First-principles data

[MACE-MPA-0 (machine-learned potential)] Co3Pt2Cu (C2/m, monoclinic), (001) plane strained biaxially by -1.5%: strain energy per atom = 5.867 meV/atom, mean in-plane normal stress in the tension-positive convention = -4.939 GPa
[PBEsol] CoRh3Bi4P4 (P1, triclinic), (100) plane strained biaxially by -2%: strain energy per atom = 12.55 meV/atom, mean in-plane normal stress in the tension-positive convention = -5.386 GPa
[HSE06] LaPdSi2 (Cmcm, orthorhombic), (001) plane strained biaxially by +1.5%: strain energy per atom = 4.439 meV/atom, mean in-plane normal stress in the tension-positive convention = 2.415 GPa
[PBEsol] In3Al2N2P3 (R3m, rhombohedral), (0001) plane strained biaxially by -1%: strain energy per atom = 2.218 meV/atom, mean in-plane normal stress in the tension-positive convention = -1.793 GPa
[MEAM (force field)] rock-salt TiC (Fm-3m), +1% uniaxial strain along [110], other dimensions held: strain energy per atom = 1.449 meV/atom, tension-positive uniaxial stress = 4.247 GPa
[EAM (force field)] PtNi4Al5 (P4/m, tetragonal), (001)-plane biaxial strain: -3%, cell clamped out of plane (remark: doubtful: it relaxed to a cell whose proportions differ from the given one's by over 8%): strain energy per atom = 13.69 meV/atom, mean in-plane normal stress in the tension-positive convention = -5.969 GPa
[PET-MAD-S 1.6 (machine-learned potential)] hexagonal WC, (11-20) plane strained biaxially by +0.75%: strain energy per atom = 2.748 meV/atom, mean in-plane normal stress in the tension-positive convention = 5.586 GPa
[LDA] ordered Mg0.5Zn0.5S0.5Se0.5 (Pm, monoclinic), (001) plane strained biaxially by +0.8%: strain energy per atom = 0.956 meV/atom, mean in-plane normal stress in the tension-positive convention = 0.932 GPa
[EAM (force field)] Fe5Co2Ni (I4/mmm, tetragonal), (001) plane strained biaxially by +2%: strain energy per atom = 3.802 meV/atom, mean in-plane normal stress in the tension-positive convention = 2.706 GPa
[r²SCAN+D3(BJ)] ordered TiSe1.5Te0.5 (P-6m2, hexagonal), uniaxial [0001] strain of -2.4% (remark: doubtful): strain energy per atom = 2.075 meV/atom
[MACE-MPA-0 (machine-learned potential)] UAuCu4 (F-43m), +1.6% uniaxial strain along [001] (remark: not the ground state): strain energy per atom = 1.349 meV/atom, tension-positive uniaxial stress = 1.728 GPa
[PBEsol] LaRu2FeO6 (R3), +1.2% biaxial strain in the (0001) plane (remark: doubtful): strain energy per atom = 2.001 meV/atom, mean in-plane normal stress in the tension-positive convention = 2.551 GPa
[PBEsol] CuCr2S4 (I41/amd), +2% biaxial strain in the (001) plane, other dimensions held (remark: doubtful): strain energy per atom = 8.593 meV/atom
[MACE-MPA-0 (machine-learned potential)] PtPd4Ag3Au (Imm2), +2.25% shear strain between [001] and [100]: strain energy per atom = 1.697 meV/atom, shear stress = 1.463 GPa
[PBEsol] corundum-type Mg4Ta2O9 (P-3c1), -0.75% biaxial strain in the (0001) plane: strain energy per atom = 1.486 meV/atom, mean in-plane normal stress in the tension-positive convention = -2.680 GPa
[PET-OMat-S (machine-learned potential)] Co8Fe4AlSi3 (Pm-3m, cubic), (001) plane strained biaxially by -3%: strain energy per atom = 9.807 meV/atom, mean in-plane normal stress in the tension-positive convention = -4.225 GPa
[Stillinger-Weber (force field)] Cd7STe6 (R3m), +0.5% biaxial strain in the (0001) plane: strain energy per atom = 0.439 meV/atom, mean in-plane normal stress in the tension-positive convention = 0.447 GPa
[PET-OMat-S (machine-learned potential)] ordered Mg0.25Zn0.75S0.25Te0.75 (Amm2, orthorhombic), uniaxial [100] strain of -2%: strain energy per atom = 1.865 meV/atom, tension-positive uniaxial stress = -1.069 GPa
[HSE06] PtPd2Au (P4/mmm), +2% biaxial strain in the (001) plane (remark: doubtful): strain energy per atom = 4.806 meV/atom
[HSE06] K3SbO4 (P-43n, cubic), (001)-plane biaxial strain: -4.5%, cell clamped out of plane (remark: doubtful: two programs disagree under PBEsol): strain energy per atom = 25.76 meV/atom
[r²SCAN+D3(BJ)] C10H10Br4N2Pt (C2/m, monoclinic), [001]–[010] shear strain: +3%: strain energy per atom = 0.015 meV/atom, shear stress = 0.010 GPa
[rVV10] C4H5N3O5 (P-1, triclinic), (001) plane strained biaxially by +0.75%: strain energy per atom = 0.121 meV/atom, mean in-plane normal stress in the tension-positive convention = 0.277 GPa
[PBEsol] stannite-type Cu2ZnGeTe4, (110) plane strained biaxially by -0.5%: strain energy per atom = 0.633 meV/atom, mean in-plane normal stress in the tension-positive convention = -0.509 GPa
[GFN1-xTB (tight binding)] Bi3Se4 (R-3m, rhombohedral), uniaxial [0001] strain of -2% (remark: doubtful: it relaxed to a cell whose proportions differ from the given one's by over 8%): strain energy per atom = 0.783 meV/atom, tension-positive uniaxial stress = -0.487 GPa